Computed values

thermal ALD of Ru on Ru(10-11) from Ru(Me-amd)2(CO)2, then HCOOH, doses: 10 Pa for 2 s then 100 Pa for 10 s, with 5 s purges, Me-amd: N,N'-dimethylacetamidinate; a mean-field microkinetic model on optB88-vdW//rev-vdW-DF2 (worse than guessing on published processes) (remark: this model missed its lab check; the precursor already loosens a ligand as it lands; the model has no sink for the precursor's carbon, so any that stays limits growth; self-limited growth); net growth per cycle (GPC) of Ru at 300 °C 4.2 atoms/nm²; net growth per cycle (GPC) of Ru at 400 °C 4.1 atoms/nm²